DFT results

| Formula | Symmetry | System | Functional | Remark | Result | expt. |
|---|---|---|---|---|---|---|
| CaRh2Ge2 | I4/mmm | (100) surface, 6.2 Å film | r²SCAN+rVV10 | - | work function 4.29 eV | - |
| (110) Pt5MoV4 surface | P4/mmm | d_slab = 7.6 Å | r²SCAN+SOC | doubtful: it includes the strain energy of another functional's geometry | surface energy 2.82 J/m2 | - |
| Sr3Pd4Sb4 | Immm | neutral Sr interstitial, 33-atom cell | r2SCAN | - | density of states within about 0.4 eV of the Fermi level 0.414 states/eV per atom | - |
| AlCu5Ni6 | Immm | - | BLYP | - | density of states within about 0.4 eV of the Fermi level 1.037 states/eV per atom | - |
| TiIrPt | P63/mmc | (11-20) surface, 8.7 Å film | r2SCAN | - | calculated band gap 0.00 eV | - |
| Rh5W3 | Amm2 | neutral tungsten vacancy defect (Vac_W) (site 2 of 3), in the tungsten-rich limit, using a cell of 32 atoms | PET-OMat-S (machine-learned potential) | - | formation energy 2.07 eV | - |
| ZnRa2TeO6 | Fm-3m | copper substitutional on zinc (Cu_Zn), site fraction 1/4 | HSE06 | doubtful: it includes the strain energy of another functional's geometry | substitution energy 2.16 eV | - |
| Fe7Co5PdNi | P4mm | - | vdW-DF2 | - | density of states within about 0.4 eV of the Fermi level 0.872 states/eV per atom; spin polarisation near the Fermi level -66.41 %; largest spin moment on one atom 2.794 μB | - |
| (010) AuBaSbSe3 surface | P21/m | d_slab = 4.1 Å | HSE06 | - | calculated smallest direct gap 1.022 eV | - |
| Ga3Zn4Sr2Ge | C222 | neutral gallium on the zinc site (Ga_Zn) (site 1 of 3), supercell of 30 atoms | r2SCAN | - | density of states within about 0.4 eV of the Fermi level 0.311 states/eV per atom | - |
| Rh5V4 | - | (100)-cut slab, ~8 Å thick ({110} of the parent cubic lattice), outermost Rh replaced by Ir | HSE06 | - | calculated band gap 0.00 eV | - |
| Ni4Sn2SeS5 | Cm | - | r2SCAN | - | density of states within about 0.4 eV of the Fermi level 0.542 states/eV per atom; shear modulus (Hill average) 27.88 GPa; Young's modulus (Hill average) 72.82 GPa; highest zone-centre vibration of the computed cell 341.6 cm⁻¹; energy of mixing from SnNi2Se3 and SnNi2S3 in the P-3m1 structure 30.58 meV/atom; Poisson's ratio (Hill average) 0.306 | - |
| NiCeB4 | I4/mmm | neutral cerium vacancy defect (Vac_Ce) (20-fold site), supercell of 24 atoms | r2SCAN | - | density of states within about 0.4 eV of the Fermi level 0.732 states/eV per atom | - |
| AuCu5Ga2 | I4/mmm | neutral Au-on-Ga antisite, 32-atom cell, from the pure elements | PET-MAD-S 1.6 (machine-learned potential) | - | formation energy 0.26 eV | - |
| Ni4MnGe | C2/m | - | PBEsol | without LO-TO splitting | highest zone-center phonon frequency 308 cm-1 | - |
| (110) SnAg4Sb surface | P4/mmm | d_slab = 10.5 Å | HSE06 | doubtful: it includes the strain energy of another functional's geometry | surface energy 0.33 J/m2 | - |
| InN | P42/mnm | - | M06-SX | - | calculated band gap 0.91 eV | InN (phase not stated): band gap = 0.7 eV (298 K, low doping, approximate) |
| titanium monosulfide (TiS) | P-6m2 | aluminum substitutional on titanium (Al_Ti), site fraction 1/18 | r2SCAN | - | density of states within about 0.4 eV of the Fermi level 0.328 states/eV per atom | - |
| SnCuYS3 | Ama2 | cadmium substitutional on copper (Cd_Cu), site fraction 1/6 | PBEsol | - | calculated widest gap near the Fermi level 1.168 eV; calculated gap between filled and empty levels 0.000 eV | - |
| MoHfSb | I4/mmm | - | rSCAN | - | density of states within about 0.4 eV of the Fermi level 0.295 states/eV per atom | - |
| Au2Ca | Imma | neutral hydrogen interstitial (H_i), supercell of 24 atoms | PBEsol | - | density of states within about 0.4 eV of the Fermi level 0.333 states/eV per atom | - |
| Ni3Rh | - | (100)-cut slab, ~8 Å thick ({0001} of the parent hexagonal lattice), outermost Ni replaced by Co | r2SCAN | - | work function 5.04 eV | - |
| AgSbH5F | I4mm | - | HSEsol | - | calculated band gap 0.00 eV | - |
| (110) AlGa2Ni3 surface | P4/mmm | d_slab = 6.1 Å | PBEsol | - | density of states within about 0.2 eV of the Fermi level 0.620 states/eV per atom | - |